DFT results

Si(nPr)Cl3 adsorbed on amorphous SiO2 with 4.1 F per nm², intact molecule, surface coverage 0.69 nm^-2 | ωB97M-V//r2SCAN+rVV10 (remark: not checked against measurements; one small patch, and a learned potential made the glass; the surface is metastable, as it has a lower form) | adsorption energy, defined as E(adsorbate/surface) − E(surface) − E(free adsorbate) -0.68 eV